First-principles data

With PBEsol, we obtain for a freestanding sheet of MgCl2 (-0.5% biaxial strain in its plane) a hole effective mass (harmonic mean over directions) of 0.903 m₀, an energy relative to the unstrained structure of 0.322 meV/atom and a mean normal membrane stress (tension positive) of -0.257 N/m. With PBEsol, we obtain for Li2HgGeS2Se2 in Fmm2 (-1% biaxial strain in the (001) plane) (remark: doubtful) a hole effective mass (harmonic mean over directions) of 0.993 m₀. With PBEsol, we obtain for SiO2 in P2_12_12_1, #19 a hole effective mass (harmonic mean over directions) of 1.789 m₀. Calculations on K2PbF2I4 in I4/mmm, #139 with r2SCAN yield a hole effective mass (harmonic mean over directions) of 0.798 m₀. Calculations on KBaAs in F-43m, #216 (on the lattice of KBaSb) with PBEsol (remark: doubtful) yield a hole effective mass (harmonic mean over directions) of 1.305 m₀. Calculations on Cs2NiBrCl5 in I4mm, #107 with sX-LDA (remark: doubtful: the cell may not be fully relaxed) yield a hole effective mass (harmonic mean over directions) of 1.917 m₀. With HLE16, we obtain for C9H5N in P-1, #2 (-0.75% biaxial strain in the (001) plane) (remark: doubtful) a hole effective mass (harmonic mean over directions) of 7.898 m₀. Calculations on CdClI in C2/m, #12 with PBEsol+D3(BJ) (remark: doubtful) yield a hole effective mass (harmonic mean over directions) of 0.703 m₀. With TASK, we obtain for RbNa2Cu3P2 in R-3m, #166 a hole effective mass (harmonic mean over directions) of 0.352 m₀. Calculations on PbH3BrClF in Pnma, #62 (at 4 GPa) with r2SCAN+rVV10 yield a hole effective mass (harmonic mean over directions) of 0.918 m₀. With SG4, we obtain for ordered Zr0.25Ti0.75O2 in Pm, #6 (+1.2% uniaxial strain along [010]) a hole effective mass (harmonic mean over directions) of 1.510 m₀, an energy relative to the unstrained structure of 1.413 meV/atom and a uniaxial tensile stress (negative in compression) of 3.353 GPa. Calculations on CsHgGaF6 in P312, #149 with HSE06 (remark: doubtful: two programs disagree under PBEsol) yield a hole effective mass (harmonic mean over directions) of 8.649 m₀. With HSE06, we obtain for NaGaO2 in R-3m, #166 (on the lattice of AgGaO2) (remark: doubtful) a hole effective mass (harmonic mean over directions) of 1.225 m₀. With PBEsol, we obtain for SrMg3PbN4 in P-1, #2 (P1 order with 27% unlike pairs) (remark: doubtful: it relaxed to a cell whose proportions differ from the given one's by over 8%) a hole effective mass (harmonic mean over directions) of 0.480 m₀ and a relative energy taking the Cm atomic ordering with 46% unlike-species pairs as zero of -6.340 meV/atom. With WC, we obtain for NaLiPb2S3 in Cm (remark: doubtful) a hole effective mass (harmonic mean over directions) of 1.506 m₀. Calculations on C22H12S2 in P1, #1 with SCC-DFTB+LJ (tight binding) yield a hole effective mass (harmonic mean over directions) of 3.793 m₀. Calculations on PbIn2SnO6 in R-3, #148 with PBEsol (remark: doubtful) yield a hole effective mass (harmonic mean over directions) of 1.377 m₀. With N12, we obtain for LiTaPtZn in F-43m, #216 a hole effective mass (harmonic mean over directions) of 0.358 m₀, an arithmetic mean of the Voigt and Reuss shear moduli of 83.51 GPa, a Young's modulus (Voigt–Reuss–Hill average) of 215.0 GPa, a stiffness matrix element C11 of 223.1 GPa and a stiffness matrix element C12 of 141.1 GPa. Calculations on Bi2Te3 in P-3m1 (+1% biaxial strain in the (0001) plane) with LDA yield a hole effective mass (harmonic mean over directions) of 0.380 m₀. In experiments on unstrained Bi2Te3 (R-3m), the hole mass is 0.21 m_e (300 K). Calculations on C2H6Hg in P2_1/c, #14 (at 1 GPa) with rVV10 (remark: doubtful) yield a hole effective mass (harmonic mean over directions) of 1.893 m₀. Calculations on Li3BiO4 in I4/mmm, #139 with r2SCAN yield a hole effective mass (harmonic mean over directions) of 1.385 m₀. Calculations on FeSbSe in P21/c (-2.4% biaxial strain in the (001) plane) with r2SCAN yield a hole effective mass (harmonic mean over directions) of 0.843 m₀, an energy relative to the unstrained structure of 20.80 meV/atom and a direction-averaged in-plane stress σ_ip (positive for tension) of -8.013 GPa. Calculations on Mg2WMoN4 in P-6m2, #187 with r2SCAN yield a hole effective mass (harmonic mean over directions) of 0.395 m₀. Calculations on SO2Cl2 in Fdd2 (at 4 GPa) with r2SCAN+D3(BJ) (remark: doubtful: it relaxed to a cell whose proportions differ from the given one's by over 8%) yield a hole effective mass (harmonic mean over directions) of 2.808 m₀. Calculations on 6H-SiC in P63mc (+2.25% shear strain between [1-100] and [11-20]) with HLE17 yield a hole effective mass (harmonic mean over directions) of 0.683 m₀ and a 50th-percentile optical transition energy of 8.153 eV. Measurements on SiC (6H, P63mc) find a hole mass of 1 m_e (p-type, Hall measurements). Calculations on C9H5F3MoO3 in P1 (at 8 GPa) with r2SCAN+D3(BJ) (remark: doubtful) yield a hole effective mass (harmonic mean over directions) of 4.581 m₀. With r2SCAN, we obtain for La3AsS3 in P21/m (remark: doubtful) a hole effective mass (harmonic mean over directions) of 0.777 m₀. Calculations on BaSrZrTiO6 in F-43m (+3% uniaxial strain along [001]) with PBEsol (remark: doubtful) yield a hole effective mass (harmonic mean over directions) of 1.231 m₀. Calculations on CdZn5Se4Te2 in P31m (+1.6% biaxial strain in the (0001) plane) with LDA yield a hole effective mass (harmonic mean over directions) of 0.191 m₀. With PBEsol, we obtain for chalcopyrite AgGaTe2 (+1% biaxial strain in the (001) plane) (remark: doubtful: the gap is so narrow that the bands may be inverted) a hole effective mass (harmonic mean over directions) of 0.072 m₀. Calculations on SrZnAsH in R-3m, #166 (on the lattice of CaZnAsH) with r2SCAN yield a hole effective mass (harmonic mean over directions) of 0.240 m₀. With r2SCAN, we obtain for Sr2AuSbO6 in C2/m (remark: doubtful: two programs disagree under PBEsol) a hole effective mass (harmonic mean over directions) of 3.069 m₀.